Sn diffusion along the coincidence interface of Rh(111) with Si-terminated 3C-SiC(111), matched at 4:3 surface cells, rotated by 30°, SiC strained by 0.7% and 0.7% by RPBE (remark: the same calculation in r2SCAN missed its lab check; an idealized interface) → relative energy of substitutional Sn, referenced to the most stable Sn state there 0.00 eV, energy of the Sn_Rh–V_Rh pair relative to the most stable Sn state there 1.12 eV
Sn diffusion along the Σ5 (210)[001] symmetric tilt grain boundary in fcc Rh by DFT-r2SCAN (remark: this method missed its lab check) → relative energy of substitutional Sn, referenced to the most stable Sn state there 0.00 eV, energy of the Sn_Rh–V_Rh pair relative to the most stable Sn state there 0.42 eV, ΔE of the Sn interstitial or interstitialcy vs. the most stable Sn configuration there 1.11 eV